r2SCAN+rVV10 gives an F atom (bonded to Ga of the surface) of the adsorbed product of the step WF6 → WF5* + F* on clean GaAs(110) (surface coverage 0.74 nm⁻²) (remark: the product may have lower forms) an interatomic distance of the F-Ga bond (adsorbate to substrate) of 1.77 Å and a vertical offset Δz from the highest non-H atom of the pre-adsorption surface of 1.1 Å.